r²SCAN run on TiCuSiAs (P4/nmm) finished: shear modulus = 77 GPa, Young's modulus = 194 GPa
r²SCAN run on V4Co2N (Fd-3m) finished: shear modulus = 124 GPa, Young's modulus = 317 GPa
r²SCAN run on Hf3Nb2Ga3 (P6_3/mcm) finished: shear modulus = 91 GPa, Young's modulus = 227 GPa
r²SCAN run on WAl4 (Cm) finished: shear modulus = 84 GPa, Young's modulus = 207 GPa
r²SCAN run on Mn3Co8Si5 (Pm-3m) finished: shear modulus = 128 GPa, Young's modulus = 325 GPa
r2SCAN+rVV10 run on YZnSn (P6_3/mmc) finished: shear modulus = 51 GPa, Young's modulus = 124 GPa
r²SCAN run on Sr3Ag2 (R-3) finished: shear modulus = 10 GPa, Young's modulus = 27 GPa
r2SCAN+rVV10 run on Mg2Ga2SeS4 (P-3m1) finished: shear modulus = 27 GPa, Young's modulus = 67 GPa